DFT results

Task: estimate the HSE06 on r²SCAN+rVV10 geometries result for an unsupported 6-cation-layer Hf0.5Zr0.5O2 (010) slab cleaved from the monoclinic P21/c phase (27 Å² in-plane cell with alternate Hf and Zr layers, 1 O removed and 1 NH substituted at each of the two surfaces) (remark: not checked against measurements).
Answer: γ_surf (mean of both faces, relative to the crystal and free NH3 and H2O at 0 K) 2.01 J/m², E_rel w.r.t. bulk monoclinic P21/c, NH3(g) and H2O(g) at 0 K 556.5 meV per cation and reaction energy ΔE per replacement of O with NH on the pristine film, consuming NH3 and releasing H2O (negative if favourable) 1.093 eV